When the band of the antisymmetric C-H stretch of CH3 bonded to N (the highest in wavenumber of 3 such; 5 modes per cell) at the reacting site after the step N-H* + Hf(NMe2)4 → N-Hf(NMe2)3* + HNMe2 on β-Si3N4(10-10) with 4.5 NH2 and 4.5 NH per nm² (1.3 nm² cell) is calculated with DFT (PBEsol) (remark: not checked against measurements; the product may have lower forms; rough, from few k-points), the in-plane IR intensity per cell (x + y) is 110 km/mol.

We ran DFT (PBEsol) on the band of the O-H stretch of OH bonded to two Zn (one mode per cell) at the reacting site before the step O-H* + WF6 → O-WF5* + HF on amorphous InGaZnO4 with 6.9 OH/nm² (1.2 nm² cell) (remark: not checked against measurements; one small patch, and a learned potential made the glass) and found that its infrared band strength per cell for out-of-plane polarisation is 15 km/mol.

We ran r2SCAN+rVV10 on the band of the antisymmetric Hf-O stretch of O bonded to C and Hf (mixed with the O-C stretch of CH3 bonded to O; one mode per cell) at the reacting site after the step Si-H* + Hf(OMe)4 → Si-Hf(OMe)3* + MeOH on Si(100)-(2×1), with one H on each dimer atom (1.2 nm² cell) (remark: not checked against measurements; the product may have lower forms) and found that its infrared band strength per cell for out-of-plane polarisation is 0.1 km/mol.

We ran DFT (PBEsol) on the band of the O-H stretch of hydrogen-bonded OH bonded to Si (the higher in wavenumber of 2 such; one mode per cell) at the reacting site after the step O-H* + SiMe3(OMe) → O-SiMe2(OMe)* + CH4 on α-cristobalite SiO2(101) slab bearing 4.9 single silanols (≡Si-OH) per square nanometer of surface (1.6 nm² cell) (remark: not checked against measurements; the product may have lower forms; rough, from few k-points) and found that its in-plane IR intensity per cell (x + y) is 490 km/mol.

When the band of the bend of CH bonded to two C and Ru (mixed with the C-C stretch of CH bonded to two C and Ru; the 4th highest in wavenumber of 7 such; 6 modes per cell) at the reacting site after the step RuCp2 → Ru(C5H5)* + C5H5* on Ru(0001), with a quarter layer of O in hcp hollows (2×2) (1.0 nm² cell) is calculated with rev-vdW-DF2 (remark: not checked against measurements; another conformer than in r2SCAN+rVV10; the product may have lower forms), the infrared band strength per cell for out-of-plane polarisation is 1.9 km/mol.

When the band of the O-H stretch of weakly hydrogen-bonded OH bonded to two Al (the higher in wavenumber of 2 such; one mode per cell) at the reacting site before the step O-SiMe3* + TiCl4 → O-TiCl3* + SiMe3Cl (earlier: SiMe3(NMe2) binds at O-H and loses NMe2 as HNMe2) on α-Al2O3(0001) (hydroxylated, bridging OH: 15.3 nm⁻²) (1.4 nm² cell) is calculated with DFT (PBEsol) (remark: not checked against measurements; rough, from few k-points), the in-plane IR intensity per cell (x + y) is 18 km/mol.

We ran r2SCAN+rVV10 on the band of the bend of SiH bonded to two Ge (the higher in wavenumber of 2 such; one mode per cell) at the reacting site after the step Cl* + H* → HCl(g) (with both atoms from the first of two neighbouring top atoms that aren't dimerised (SiH-Cl and SiH-H); each site atom also has an outer H) on otherwise H-covered Ge(001)-2×1, with its top layer of Si (2.6 nm² cell) (remark: not checked against measurements; the product may have lower forms) and found that its infrared band strength per cell for out-of-plane polarisation is 0.0 km/mol.